Simulation summary

compound	system	functional	remark	longitudinal sound speed along c at open circuit [km/s]
wurtzite-type ZnO with magnesium substituted on 75% of the cation sites	σ = 0, single SQS configuration, Mg₃₆Zn₁₂O₄₈	DFT-r2SCAN	not checked against measurements	7.52
wurtzite-type GaN doped with zinc on 4.17% of the cation sites and oxygen on 4.17% of the anion sites	σ = 0, single SQS configuration, Ga₄₆Zn₂N₄₆O₂	DFT (LDA)	not checked against measurements	8.04
wurtzite Al₀.₆₇Sc₀.₃₃N with 8.33% Zn and 8.33% Hf on the cation sublattice	σ = 0, single SQS configuration, Al₂₄Sc₁₆Hf₄Zn₄N₄₈	DFT-HSE06	-	7.32
wurtzite AlN with Ga on 16.7% of the cation sites and Y on 16.7% of the cation sites	stress-free, one quasi-random Al32Ga8Y8N48 cell	r2SCAN+rVV10	-	8.76
Si-doped wurtzite AlN with Si on 6.25% of cation sites and charge-compensating vacancies on 2.08% of cation sites	(0001) growth plane, -2% biaxial strain, disorder represented by a single quasi-random Al₄₄Si₃N₄₈ supercell	DFT-PBEsol	not checked against measurements	11.18
wurtzite AlN with Mg on 16.7% of the cation sites and Si on 16.7% of the cation sites	(0001) film at -3% biaxial strain, one quasi-random Al32Mg8Si8N48 cell	DFT-r2SCAN	not checked against measurements	11.39
wurtzite GaN with 16.7% Ca and 8.33% Ta on the cation sublattice	σ = 0, single SQS configuration, Ga₃₆Ca₈Ta₄N₄₈	DFT (LDA)	not checked against measurements	6.61
Si-doped wurtzite Al₀.₇₅Sc₀.₂₅N with Si on 6.25% of cation sites and charge-compensating vacancies on 2.08% of cation sites	(0001) growth plane, -1% biaxial strain, disorder represented by a single quasi-random Al₃₂Sc₁₂Si₃N₄₈ supercell	DFT-r2SCAN	not checked against measurements	9.44
wurtzite-type Al₀.₈₃Sc₀.₁₇N with yttrium substituted on 2.08% of the cation sites	σ = 0, single SQS configuration, Al₃₉Sc₈YN₄₈	DFT (LDA)	-	9.44
wurtzite GaN with 8.33% Zn and 8.33% Hf on the cation sublattice	σ = 0, single SQS configuration, Ga₄₀Zn₄Hf₄N₄₈	DFT (LDA)	not checked against measurements	7.24
wurtzite-type ZnO with cadmium substituted on 16.7% of the cation sites	σ = 0, single SQS configuration, Zn₄₀Cd₈O₄₈	DFT-r2SCAN	not checked against measurements	6.01
wurtzite AlN with 12.5% Zn and 4.17% Mo on the cation sublattice	σ = 0, single SQS configuration, Al₄₀Zn₆Mo₂N₄₈	DFT-r2SCAN	-	9.59
wurtzite AlN with Mg on 12.5% of the cation sites and Si on 12.5% of the cation sites	stress-free, one quasi-random Al36Mg6Si6N48 cell	DFT (LDA)	-	10.62
wurtzite Al0.67Sc0.33N with Ga on 16.7% of the cation sites	(0001) film at +1% biaxial strain, one quasi-random Al24Sc16Ga8N48 cell	DFT-PBEsol	not checked against measurements	7.83
wurtzite GaN with La on 16.7% of the cation sites	(0001) film at -3% biaxial strain, one quasi-random Ga40La8N48 cell	DFT-PBEsol	not checked against measurements	6.88
wurtzite-type AlN doped with titanium on 2.08% of the cation sites and carbon on 2.08% of the anion sites	σ = 0, single SQS configuration, Al₄₇TiCN₄₇	DFT-HSE06	-	11.00
wurtzite-type Al₀.₇₅Sc₀.₂₅N with gallium substituted on 8.33% of the cation sites	(0001) growth plane, -3% biaxial strain, disorder represented by a single quasi-random Al₃₂Sc₁₂Ga₄N₄₈ supercell	DFT-r2SCAN	not checked against measurements	9.73
wurtzite-type ZnO with calcium substituted on 8.33% of the cation sites	(0001) growth plane, -3% biaxial strain, disorder represented by a single quasi-random Zn₄₄Ca₄O₄₈ supercell	DFT-r2SCAN	not checked against measurements	6.87
wurtzite GaN with 25% Zn and 25% Ti on the cation sublattice	σ = 0, single SQS configuration, Ga₂₄Zn₁₂Ti₁₂N₄₈	r2SCAN+rVV10	not checked against measurements	7.39
Zr-doped wurtzite Al₀.₇₅Sc₀.₂₅N with Zr on 6.25% of cation sites and charge-compensating vacancies on 2.08% of cation sites	(0001) growth plane, 0% biaxial strain, disorder represented by a single quasi-random Al₃₂Sc₁₂Zr₃N₄₈ supercell	DFT-PBEsol	not checked against measurements	8.42
wurtzite AlN with Ca on 16.7% of the cation sites and Hf on 16.7% of the cation sites	stress-free, one quasi-random Al32Ca8Hf8N48 cell	r2SCAN+rVV10	-	7.31
wurtzite ZnO with 8.33% Li and 8.33% B on the cation sublattice	σ = 0, single SQS configuration, Zn₄₀Li₄B₄O₄₈	r2SCAN+rVV10	not checked against measurements	6.35
wurtzite-type AlN with indium substituted on 16.7% of the cation sites	(0001) growth plane, -3% biaxial strain, disorder represented by a single quasi-random Al₄₀In₈N₄₈ supercell	DFT-r2SCAN	not checked against measurements	10.13
Sc-doped wurtzite GaN with Sc on 50% of cation sites, filling adjacent (0001) planes one after another	Ga₂₄Sc₂₄N₄₈ supercell, zero stress	DFT-HSE06	not checked against measurements	7.51